DFT results

- gas-phase reaction Al(CH3CH(CH2)CH3)2(hfac) → AlH(CH3CH(CH2)CH3)(hfac) + CH3C(CH2)CH3, hfac: hexafluoroacetylacetonate: ωB97M(2)//PBE0-D3(BJ) (remark: not checked against measurements) enthalpy of reaction at 298 K 108.6 kJ mol⁻¹
- gas-phase dissociation Si(NMe2)(OMe)2 → Si(OMe)2 + NMe2: r2SCAN-D4//ωB97X-D3(BJ) (remark: not checked against measurements) dissociation energy at 0 K 2.00 eV
- 4H-silicon carbide (P6$_3$mc), O at an interstitial site complexed with a Si antisite on the C site (O$_{i}$–Si$_{C}$), 4H polytype, charge +2, on the C site with 4 Si at 1.88 to 1.90 Å, atom: O with 3 Si at 1.71 to 1.73 Å, part of the defect: HSE06 ΔSCF on r2SCAN geometries (remark: such values missed their lab check) O 1s binding energy minus that of oxygen substituting for carbon in charge state +2 -0.80 eV
- the aqueous cleavage of the Si-N bond of SiH-NH at a corner of the cage Si4(NH)6, whose other corners bear H (a cluster model of silicon nitride) by OH⁻, 3 further explicit waters, etchant at 1 mol/L, associative path: r2SCAN-D4/SMD//B3LYP-D4 (remark: this method missed its lab check; ωB97M-V's Si-N barriers are far below those from measured etch rates) free energy of activation ΔG$_{act}$ (25 °C, max. rise from reactants or any prior minimum) 42.3 kJ mol⁻¹, common logarithm of the transition-state theory (TST) rate per bond per second in 1 molar etchant at 25 °C 5.4
- clean Ru(0001), reaction Ru(EtCp)2 → C14H17Ru* + H* (by C-H scission; Ru(EtCp)2 = bis(ethylcyclopentadienyl)ruthenium) at a full inhibitor layer of isopropanol (bound by iPrOH → C3H7O* + ½ H2; 3.8 per nm²), less one molecule per cell,, supercell area of 1.57 nm²: r2SCAN+rVV10 (remark: not checked against measurements; the inhibitors move aside, over an unknown barrier) reaction energy from the separated reactants to the adsorbed products -0.13 eV
- clean Co(0001), reaction Ru(tmm)(CO)3 → C7H5O3Ru* + H* (by C-H scission; Ru(tmm)(CO)3 = tricarbonyl(trimethylenemethane)ruthenium) at a full inhibitor layer of (dimethylamino)trimethylsilane (bound by SiMe3(NMe2) → SiC5H14N* + ½ H2; 2.0 per nm²), less one molecule per cell,, lateral cell area 1.47 nm², under 10 Pa of gas: transition-state theory on rev-vdW-DF2//r2SCAN+rVV10 (remark: not checked against measurements; an unconfirmed saddle; assumes that the H is carried off; no path to this product was searched; with estimated vibrations) log₁₀ of the net reaction rate per surface site (s⁻¹) at 150 °C, side reactions ignored 4.2, log₁₀ of the net reaction rate per surface site (s⁻¹) at 250 °C, side reactions ignored 4.2, log₁₀ of the net reaction rate per surface site (s⁻¹) at 350 °C, side reactions ignored 4.1
- isolated system of one neutral scandium atom and one neutral rubidium atom, lowest-energy spin-unrestricted solution found: scalar-relativistic r2SCAN (remark: spin-contaminated, so the true ground state's may differ) N$_α$ − N$_β$ at R = 1.2 Å 0.00
- β-silicon nitride, H at an interstitial site complexed with a Si antisite on the N site (H$_{i}$–Si$_{N}$), charge +1, spin 1/2, on the N site with 3 Si at a mean 1.74 Å, about Cs symmetry, nucleus: Si with 4 N at 1.70 to 1.83 Å, 4.62 Å from the atom with the most spin: HSE06 (remark: this charge is never the stable one) ∫(ρ↑ − ρ↓) dV over the atom's Voronoi cell 0.008 electrons, N$_s$↑ − N$_s$↓ in the atom's PAW sphere 0.002 electrons, p contribution to the site's PAW-sphere spin magnetisation 0.004 electrons, d-projected spin magnetization within the atom's PAW sphere 0.001 electrons
- α-cristobalite SiO$_2$(101) slab with single (Q3) silanols at a coverage of 4.9 nm⁻², N atom (in C4H12NSi; bonded to H, C and Si; accepting an H bond from O, donating an H bond to O) of the adsorbed product of the step O-H* + SiH2(NHtBu)2 → O-SiH2(NHtBu)* + tBuNH2, at a coverage of 0.61/nm²: r2SCAN ΔSCF on r2SCAN+rVV10 geometries (remark: its lab check passed, but had no case like this; the product may have lower forms) N 1s core ionization energy (relative to the vacuum level of the surface with no adsorbate, calibrated using one experimental peak) 404.04 eV
- non-crystalline Al$_2$O$_3$ with 7.2 F atoms per square nanometre, ligand transfer F* + SiCl4 → Cl* + SiFCl3, which hands Cl to a top Al atom (originally bonded to 2 O and 2 F), cell area 1.11 nm²: r2SCAN+rVV10 (remark: one patch of a glass that a learned potential made; the surface is metastable, as it has a lower form) bond distance of the new Cl–Al bond in the final state 2.08 Å
- rutile germanium dioxide (P4$_2$/mnm), H at an interstitial site (H$_{i}$), charge +1, Cs symmetry, atom: the defect's H, with 1 O as neighbours: r2SCAN Einstein frequency along the stiffest axis (all other atoms fixed) 3194 1/cm, second-highest vibrational wavenumber from the single-atom partial Hessian (all other atoms frozen) 1251 1/cm, lowest vibrational wavenumber from the single-atom partial Hessian (all other atoms frozen) 905 1/cm
- clean Cu(111), reaction 2 C6H5S* → (C6H5S)2 at a full inhibitor layer of benzenethiol (bound by PhSH → C6H5S* + ½ H2; 5.4 per nm²), supercell area of 1.48 nm²: transition-state theory on rev-vdW-DF2//r2SCAN+rVV10 (remark: r2SCAN+rVV10 missed its lab check on layers' densities and losses; from a constrained structure, not a true saddle; the loss may only thin the layer; with estimated vibrations) log₁₀ of the net reaction rate per surface site (s⁻¹) at 150 °C, side reactions ignored -6.1, log₁₀ of the net reaction rate per surface site (s⁻¹) at 250 °C, side reactions ignored -2.4, log₁₀ of the net reaction rate per surface site (s⁻¹) at 350 °C, side reactions ignored 0.2, log₁₀ of the net reaction rate per surface site (s⁻¹) at 450 °C, side reactions ignored 2.0